DFT results

- P42/nmc tetragonal Hf0.5Zr0.5O2:(Y,F), Y on 12.5% of cation sites, F on 6.25% of anion sites, stress-free, Hf14Zr14Y4O60F4 SQS supercell, one configuration: r2SCAN (remark: not checked against measurements; the tetragonal cell is distorted, and is tetragonal only on average; the cell is held, and may deform if free) mean optical permittivity 4.65